First-principles data

Crystal, Space group, Theory, V/N [A^3/atom]
Au4MoO4, #14, r2SCAN meta-GGA, 15